First-principles data

crystal	system	functional	remark	H(TS) − H(separated reactants) at 298 K on the singlet (S = 0) surface [kJ mol⁻¹]
gas-phase reaction Zr(N(CH3)2)4 + SiH(NH2)3 → ZrH(N(CH3)2)3 + Si(NH2)3(N(CH3)2)	second reactant: a molecular model of a hydride on nitride; surface modeled: silicon nitride	r2SCAN-D4//ωB97X-D3(BJ)	not checked against measurements; the saddle lies below the separated products; another of the model's groups binds in the highest saddle, which may lie too low	-33.6
gas-phase addition pathway from WOCl4 + H2 to WH(OH)Cl4	-	PBE0-D3(BJ)//ωB97X-D3(BJ)	not checked against measurements	183.9
gas-phase oxidative addition Ir(hfac)(CO)2 + H2 → IrH2(hfac)(CO)2	hfac: hexafluoroacetylacetonate	PBE0-D3(BJ)//ωB97X-D3(BJ)	the same calculation in ωB97M-V missed its lab check on activation energies	85.9
gas-phase reaction Si(CH3)2(N(CH3)2)2 + SiF(OSiH3)3 → SiF(CH3)2(N(CH3)2) + Si(OSiH3)3(N(CH3)2)	second reactant: a molecular model of a fluoride; surface modeled: silica	PBE0-D3(BJ)//ωB97X-D3(BJ)	not checked against measurements	69.1